We ran r²SCAN on V_O defect in a stack of a-SiO2 sandwiched between TaN(001) electrodes, with added O at an areal density of 4.0 nm⁻² (distance to the outermost electrode plane 5.9 Å, interface 1, in am-SiO2, coordination 2 Si, sheet density 8.0×10¹³ cm⁻²) (remark: one site in one model; in the electrode's N vacancy, the O ends in a void beside the site; not checked against measurements) and found that its gettering energy of this site's O into interior interstitial sites of the electrode (negative = favorable) is 4.35 eV and its oxygen scavenging energy of this site, with the O filling an existing N vacancy of the electrode (negative = favorable) is 4.24 eV.